DFT results

crystal, space group, case, functional, result
NiMn2Te4, Fd-3m, -, DFT-LDA, DOS within ~0.4 eV of EF 0.736 states/eV per atom; spin polarization near the Fermi level -4.73 %; largest local spin magnetic moment μ_spin 3.062 Bohr magnetons
Ag2Tl2AsCl, Pmn21, "+2% uniaxial deformation along [001], cell otherwise fixed", GGA-PBE, "DOS within ~0.4 eV of EF 0.123 states/eV per atom; strain energy Es 1.068 meV/atom; σ (uniaxial, tension positive) 0.676 GPa"